Simulation summary

SiH2I on CoSi(100) (Co/Si termination) precovered by N,N′-diisopropylacetamidinate at 1.3 per nm² (1.56 nm² cell, iPr-amd: N,N'-diisopropylacetamidinate) was studied in rev-vdW-DF2, where its shortest bond from adsorbate Si to surface Co equals 2.23 Å, its shortest bond from adsorbate Si to surface Si equals 2.59 Å, its shortest bond from adsorbate H to surface Co equals 1.58 Å, its shortest bond from adsorbate I to surface Co equals 2.65 Å, its longest Si-H bond length within the adsorbate equals 1.75 Å and its Si-I bond length within the adsorbate equals 2.79 Å.